compound; system; functional; remark; isotropic ²⁹Si hyperfine coupling a [MHz]; axial ²⁹Si hyperfine coupling b (A∥ = a + 2b) [MHz]
diamond cubic Si; carbon-vacancy complex (CSi–VSi), charge -1, spin 1/2, about Cs symmetry, nucleus: Si with 4 Si at 2.36 Å, 5.91 Å from the atom with the most spin, mean of 2 alike; PBEsol on HSE06 geometries; the isotropic part lacks core polarization; -11.5; -1.87